compound	space group	case	theory	remark	result
bare Ir(111)	-	surface Ir atom (bonded to H and 9 Ir; level with the adsorbate-free surface's top heavy atom; one of 2 alike) beside the adsorbed product of the step NMe2* → MeN=CH2* + H* (earlier: NMe2 is adsorbed alone), coverage 0.98 per nm²	PBEsol ΔSCF on r²SCAN+rVV10 geometries	its lab check passed, but had no case like this; the product may have lower forms	Ir 4f7/2 core-level binding energy (CLBE, Fermi-level reference, aligned to one measured peak) 60.30 eV; EB(Ir 4f7/2) − EB(substrate Ir 4f7/2) -0.50 eV
cleavage of the Ge–O bond by aqueous OH⁻ in the Ge(OH)3-OGe(OH)3 cluster model of GeO2	-	1 additional explicit water molecule(s), etchant 1 mol/L, associative pathway	ωB97M-V/SMD//B3LYP-D4	this method missed its lab check; with so few waters the separated reactants lie too high, so the etchant seems too reactive	electronic energy of the pre-reaction complex with respect to the separated reactants -110.6 kJ mol⁻¹; relative electronic energy of TS1 (Ge–O formation and H transfer, separated reactants set to zero) -89.0 kJ mol⁻¹; adduct-intermediate electronic energy measured from the reactants at infinite separation -129.3 kJ mol⁻¹; electronic energy of TS2 (Ge-O bond cleavage) relative to the separated reactants -85.9 kJ mol⁻¹; ΔEel(separated reactants → product complex) -125.0 kJ mol⁻¹
bare a-HfO2	-	surface Hf atom (bonded to 5 O, and to S of the adsorbate; 1.7 Å below the adsorbate-free surface's top heavy atom) beside reacted EtSH (split into C2H5S (on Hf) and H (on O)), areal coverage of 0.84 per square nanometer	r²SCAN ΔSCF on r²SCAN+rVV10 geometries	its lab check passed, but had no case like this; one small patch, and a learned potential made the glass; its calibration, in a metal, may not carry over; other products may be lower; less sure for a transition metal in a compound	Hf 4f7/2 binding energy (referenced to the vacuum level of the adsorbate-free surface, calibrated to one measured line) 21.58 eV
InGaZnO4	P2/m, no. 10	nitrogen–nitrogen defect pair (N_O–N_O), Ga and Zn ordered in rows, charge +1, spin 1/2, on the O site with 2 Ga and 2 Zn at a mean 1.99 Å and the O site with 2 Ga and 2 Zn at a mean 1.99 Å, about C2h symmetry, nucleus: Ga with 3 O at 1.80 to 1.87 Å and 1 N at 1.85 Å, 1.85 Å from the atom with the most spin, mean of 2 alike	DD-PBE0 on HSE06 geometries	-	CQ(⁶⁹Ga) -22.2 MHz; N↑ − N↓ in the atom's Voronoi cell 0.004 electrons